formula & space group & case & theory & remark & result \\
\hline
β-Ga2O3 & C2/m & Cd on Ga's site, charge 0, spin 1/2, on the Ga site with 6 O at a mean 2.00 Å, about C1 symmetry, nucleus: Cd with 6 O at 2.11 to 2.26 Å, part of the defect, 2.17 Å from the atom with the most spin & HSE06 & - & spin density integrated over the atom's Voronoi cell 0.102 electrons; l = 0 projected spin population in the atom's PAW sphere -0.018 electrons; site-projected net spin of p character (PAW sphere) -0.013 electrons; integrated d spin density inside the atomic PAW sphere 0.128 electrons \\
reaction Ni(dmap)2* → Ni(CH3N(CH3)CH2C(CH3)O)(dmap)* + H* on Ni/Si-terminated NiSi(111) precovered with 2.6 H per nm² & - & 1.54 nm² cell, dmap: 1-dimethylamino-2-propoxide & harmonic transition-state theory on optB88-vdW//rev-vdW-DF2 & the same calculation in rev-vdW-DF2 missed its lab check on clean surfaces' barriers; the layer rearranges into a higher form than its reference, and a lower one may exist; may be too fast, as any rise to the separated fragments isn't counted & log₁₀ of the forward rate constant k$_{f}$ (s⁻¹) at 200 °C -5.0; log₁₀ of the forward rate constant k$_{f}$ (s⁻¹) at 300 °C -1.9; log₁₀ of the forward rate constant k$_{f}$ (s⁻¹) at 400 °C 0.3; log10 of the reactive sticking coefficient at 300 °C, neglecting site blocking by the layer 0.0 \\
fluorinated ($\bar{1}$11)-oriented slab of monoclinic ZrO$_{2}$ with 18.0 × 10¹⁴ fluorine atoms per cm² & - & reaction ZrH2* + F* + H2(g) → ZrH3* + HF(g) at a top Zr atom (originally bonded to 6 F; already out on the surface, 6.4 Å from its lattice site), in a rebuilt form of the surface, 1.33 nm² cell & RPBE//r2SCAN+rVV10 & not checked against measurements; includes a rearrangement of the surface; the surface has many rebuilt forms, and lower ones may exist; the surface is metastable, as it has a lower form & reaction energy for uptake of the ligand 1.34 eV \\
H transfer from adsorbed PH$_{2}$ to the Mo/Si-terminated tetragonal MoSi$_{2}$(110) surface to give PH* and H* & - & - & harmonic transition-state theory on RPBE//rev-vdW-DF2 & the saddle is mainly another motion than the bond's breaking & log₁₀ of the forward rate constant k$_{f}$ (s⁻¹) at 200 °C 7.8; log₁₀ of the forward rate constant k$_{f}$ (s⁻¹) at 300 °C 8.8; log₁₀ of the forward rate constant k$_{f}$ (s⁻¹) at 400 °C 9.6; 300 °C reverse rate constant per site at unit coverages, log10(k/s⁻¹) 5.6 \\
hafnium mononitride (HfN) & Fm$\bar{3}$m & vacancy-mediated osmium diffusion, on Hf's site, paired with a vacancy of Hf & r2SCAN & - & Q$_{Bader}$(Os), lowest-energy state 0.84 e; magnetic moment of the osmium atom in the minimum-energy configuration 0 μB; ΔV$_{rel}$ (ground state) -5.8 Å3; minimum Os-N distance in the ground state 2.20 Å \\
(001) face of monoclinic HfO$_{2}$, reconstructed while bare and then modified by replacing O with 2 Cl at 2.8 per nm² & - & recoil ejection of HfCl from the surface, kick along the outward normal to the group HfCl as a whole with ligands that it shared with its neighbours, which has 4 Hf-O, 1 Hf-Cl and 1 Cl-Hf bonds to the surface and whose Hf lies 3.39 Å below the highest atom, 1.06 nm² cell at 0 K & r2SCAN molecular dynamics & not checked against measurements; may be off, as the trajectory didn't conserve energy well; it passes close to another atom; the threshold for a recoil of one of its atoms alone could be quite different & recoil energy threshold for removal of Hf as HfCl$_{2}$O 16.9 eV \\
antimonselite (antimony triselenide) & - & W$_\text{i}$ & HSE06 & a lower state may be missing; a charge may not be stable; a further charge may be stable; this method missed its lab check & most positive stable charge state 6 e; lowest value of q among the stable charge states -4 e \\
amorphous SiO$_{2}$ with a surface OH density of 4.1 nm⁻² & - & reaction O-H* + O-Ta(OEt)4* → (O)2Ta(OEt)3* + EtOH (later ligand exchange; following O-H* + Ta(OEt)5 → O-Ta(OEt)4* + EtOH; the grafted Ta is bonded to one O and one OH of the surface), 1.45 nm² cell & rev-vdW-DF2//r2SCAN+rVV10 & not checked against measurements; one patch of a glass that a learned potential made & reaction energy to the separated products 0.72 eV; ΔE$_{rxn}$ to the separated products at the best site found 0.65 eV; ΔE$_{r}$ to the adsorbed state, before desorption -0.16 eV; energy change on desorption of the product molecule (adsorbed → gas) 0.88 eV \\